Simulation summary

Cs₂TiF₂I₄ (space group C2/m, no. 12), keeping the Cs₂TiF₂Br₄ lattice
functional: r²SCAN
mean distance to the nearest neighbour: 2.488 Å
mean distance from the I site to its first shell of neighbours: 2.747 Å